DFT-PBEsol gives MnO (manganous oxide) (R3̄m) (-1.2% biaxial strain in the (0001) plane) (remark: doubtful) a lattice strain Δd/d0 of the (0001) planes of 1.389 %.
rSCAN predicts that Nb₄W₂Mo₃ (P3̄m1) has a theoretical bandgap energy of 0.0 eV.
BEEF-vdW predicts that Zr₃NbSi₂ (Cmcm) has a cell volume per atom of 19 Å³ per atom.
DFT-r2SCAN gives KAlSe₂ (I4/mcm) a median of the energy distribution of optical transitions of 6.651 eV.
DFT-HSE06 gives NaAgI6 (P-1) (-0.75% biaxial strain in the (001) plane) a unit-cell parameter a of 4.702 Å, a lattice parameter b of 7.624 Å, a lattice parameter c of 10.51 Å, a density of 3.999 g/cc, a mean nearest-neighbour distance of 2.759 Å and a minimum first-shell distance around I of 2.689 Å.
HSE12s gives CaMgCu₂As₂ (P3̄m1) a theoretical direct gap Eg,dir of 0.974 eV.
DFT (LDA) predicts that Pt₂Ni₃Sn₄ (P3m1) has an E_f of -0.4 eV per atom.
rMS-RPBEl predicts that NbIr₂Co (Amm2) has a theoretical bandgap energy of 0.0 eV.
WC predicts that Mn₂FePd₆ (Fmmm) (+3% shear strain between [100] and [010]) (remark: not the ground state) has a magnetic moment of 1.4 μB per atom.
DFT-HSE06 gives CoRhNiAg (Cmm2) (on the lattice of RuRhNiAg) a theoretical bandgap energy of 0.0 eV.
OFR2 predicts that C₃H₃BrO₂ (Cmc2₁) (at 4 GPa) has a theoretical bandgap energy of 2.8 eV.
DFT (LDA) gives ordered Sn₀.₅Ge₀.₅Se (P2₁/m) (remark: doubtful: it includes the strain energy of another functional's geometry) a relative energy E_rel (reference: P21/c ordering) of 8.893 meV/atom.
DFT (LDA) gives MoRhNi₂ (P4/mmm) a DOS near EF (about ±0.2 eV) of 1.392 states/eV per atom, an average Fermi velocity of 2.238 10⁵ m/s and a maximum local spin moment of 0.000 μ_B.
DFT-PBEsol predicts that UCd (P4/mmm) has a mean nearest-neighbour distance of 2.767 Å, a unit-cell parameter a of 2.767 Å, a lattice parameter c of 5.293 Å and a Cd-site bond length averaged over the 12 nearest neighbours of 3.117 Å.
As measured, TiNi2Al (Fm-3m) has a band gap of 0 eV (Heusler, a metal, no gap). HSEsol predicts that TiNi2Al (Fm-3m) has a theoretical bandgap energy of 0.0 eV.
DFT-PBEsol predicts that Ag₉Cu (P4/m) (+1.5% biaxial strain in the (100) plane) has a DOS near EF (about ±0.2 eV) of 0.262 states/eV per atom, an E_strain of 1.941 meV/atom and an average of the two in-plane principal stresses (tension taken as positive) of 1.349 GPa.